[r²SCAN] Cd2SnSiP4 [I-4]: volume = 23 Å^3/atom
[r²SCAN] HfZrCuSi4 [Cmcm, No. 63], (151) slab: surface energy = 1.9 J/m2
[r²SCAN] Ba5Ga4Se10 [Cmme, No. 67]: magnetic moment = 0.0 μ_B/atom
[G0W0 with spin-orbit coupling] ZnS [P6222, No. 180]: computed band gap = 2.9 eV; vs expt.: ZnS (sphalerite, F-43m): band gap = 3.6 eV
[r²SCAN] Hf2TcPt [Fm-3m]: volume = 18 Å^3/atom
[r²SCAN] Nb4SiC3 [P63/mmc, No. 194]: E_surf for the lowest-energy termination of the most easily formed face = 1.99 J/m2, work function ϕ of the energetically favoured termination of the easiest-to-form crystal face = 3.79 eV
[NEVPT2] Mg3ZnTe4 [P-43m, No. 215]: ligand-field excitation energy to the ⁴T_1(F) state of cobalt(II) = 0.664 eV, energy of the ⁴T_1(⁴P) absorption band of Co²⁺ = 2.25 eV
[r²SCAN] Ag2SnTe2S [Cmc21]: enthalpy of formation = -0.2 eV/atom
[RPBE] Mn2AlSi [I4/mmm, No. 139], (112) slab: DFT (RPBE) adsorption energy for H* = -0.39 eV
[r2SCAN+rVV10] In31WTe16S32 [Cm, No. 8]: ρ_calc = 4.60 g/cm3, signed distance to the hull of all other phases (positive above) = 82 meV per atom, crystal binding energy relative to isolated atoms = 3.44 eV/atom
[r²SCAN] HfZrRu2 [Fm-3m], (100) surface: surface energy = 2.5 J/m2
[r²SCAN] Ba8CdZn15O24 [Fmm2], (001) surface: surface energy = 0.9 J/m2